Calculations on Li2SiSe3 (space group #44) with r²SCAN (remark: without LO-TO splitting) yield a highest Γ-point phonon frequency of 482 cm⁻¹. With r²SCAN+SOC, we obtain for ordered Sn0.5Ge0.5 (space group #187) (+1.5% uniaxial strain along [0001]) a V/N of 29.1 Å³ per atom. Calculations on SnSi2Ge3 (space group #44) with PET-OMAD-S (machine-learned potential) yield a V/N of 23.4 Å³ per atom. Calculations on Ba2Sb (space group Fm-3m) with r²SCAN yield a density of states within about 0.2 eV of the Fermi energy of 0.679 states/eV per atom, a mean Fermi velocity ⟨vF⟩ of 3.835 10⁵ m/s, a Drude ħω_p (rms average over x, y and z) of 2.486 eV and an orientation-averaged ρλ product of 35.30 10⁻¹⁶ Ω m². With HSE03, we obtain for BaIrSiO6 (space group #149) (+2% uniaxial strain along [11-20]) (remark: doubtful) a calculated bandgap of 0.70 eV. Calculations on Ag2CuIn (space group #139) with GGA-PBEsol yield a Drude ħω_p (rms average over x, y and z) of 8.600 eV, an in-plane Drude plasma frequency of 8.593 eV, a c-axis Drude plasma frequency of 8.614 eV, an orientation-averaged ρλ product of 8.620 10⁻¹⁶ Ω m², a ρλ figure of merit for basal-plane transport of 8.555 10⁻¹⁶ Ω m² and a ρλ figure of merit for c-axis transport of 8.752 10⁻¹⁶ Ω m². With r²SCAN, we obtain for Sr2Ni3 (space group P-3m1) (remark: without LO-TO splitting) a highest Γ-point phonon frequency of 264 cm⁻¹. Calculations on CaSiAs2 (space group #122) with PET-OMAD-S (machine-learned potential) yield a V/N of 23.6 Å³ per atom.